Calculated properties

compound & space group & case & theory & remark & result \\
\hline
Mg(OH)Br & P3m1 & (01-12) surface & DFT (r2SCAN) & - & surface energy 0.21 J/m² \\
As$_{3}$NTh & P2$_{1}$/m & - & r2SCAN+rVV10 & - & shear modulus 36 GPa; Young's modulus 91 GPa \\
Ba24HgHf5O34(O2) & P1 & (1-11) surface & DFT (r2SCAN) & - & surface energy 0.73 J/m² \\
Be$_{4}$PoSe$_{3}$ & Pmm2 & - & r2SCAN+rVV10 & - & shear modulus 50 GPa; Young's modulus 122 GPa \\
BSc$_{3}$Te$_{2}$Ti$_{3}$ & P$\bar{6}$2m & - & DFT (r2SCAN) & - & shear modulus 68 GPa; Young's modulus 164 GPa \\
Ni4Ta7VO24 & P1 & (100) surface, slab: large & the study of adsorption in HSE06+D4 (starting from r2SCAN's structures) & on one of two sides that nearly tie & adsorption energy of CO by HSE06+D4 -0.72 eV \\
FeRu$_{2}$Sn & Fm$\bar{3}$m & - & DFT (r2SCAN) & - & shear modulus 101 GPa; Young's modulus 263 GPa \\
Hg3Bi4 & R-3m & - & r2SCAN+D4 & - & formation energy 0.03 eV per atom \\
O$_{7}$TiV$_{2}$ & Pa$\bar{3}$ & - & DFT (r2SCAN) & - & density 2.77 g/cm³; energy above competing phases -18 meV/atom; cohesive energy 6.14 eV/atom \\
Rb2(NO2)Br & Amm2 & - & HSE06+D3 & - & net magnetic moment 0.00 μB per atom \\
CoSeZr & P4/nmm & - & r2SCAN+rVV10 & - & calculated band gap 0.00 eV \\
SbSc$_{6}$Se$_{4}$ & Cmcm & - & DFT (r2SCAN) & - & formation energy -1.54 eV per atom \\
BiClHgO$_{2}$ & P2$_{1}$/m & - & the RPA on parting layers (on PBEsol's orbitals, with r2SCAN+rVV10's spacing and relaxation) & - & exfoliation energy by the RPA 35.7 meV/Å² \\
Cs3CuWS5 & P21/m & - & r2SCAN+rVV10 & - & density 3.93 g/cm³; cohesive energy 4.10 eV/atom \\
Hg$_{4}$SSe$_{2}$Te & I$\bar{4}$2m & - & r2SCAN+rVV10 & - & calculated band gap 0.00 eV \\
DyFS & P4/nmm & face: (0 0 1) & DFT (r2SCAN) & - & mean surface energy of the equilibrium shape 0.74 J/m²; share of the equilibrium shape on its main form of face 44 %; flatness of the equilibrium shape 1.42; elongation of the equilibrium shape 1; sphericity of the equilibrium shape 0.90; formation energy of a 5 nm particle -3.281 eV per atom \\